DFT results

DFT-r2SCAN predicts that tetragonal CuNi2Y3 in #123 has a plasma frequency of 4.98 eV, a vF,rms of 5.32 ×10⁵ m/s, a resistivity–mean free path product (ρλ) of 10.9 ×10⁻¹⁶ Ω m², a lowest plasma frequency ωp of 4.20 eV, a ħω_p (max) of 5.32 eV and a ρ × λ (best axis) of 9.67 ×10⁻¹⁶ Ω m².

DFT-r2SCAN predicts that tetragonal In4Pd3RhBa2 in #115 has a plasma frequency of 3.86 eV, a vF,rms of 4.41 ×10⁵ m/s, a resistivity–mean free path product (ρλ) of 16.6 ×10⁻¹⁶ Ω m², a lowest plasma frequency ωp of 2.77 eV, a ħω_p (max) of 4.30 eV and a ρ × λ (best axis) of 12.8 ×10⁻¹⁶ Ω m².